Calculations on Mn3TeO6 (R-3) with a test of r²SCAN+U's magnetic order (no splitting calculated) (remark: not an altermagnet) yield a mean AM spin splitting at the HSE06 level of 0.000 eV.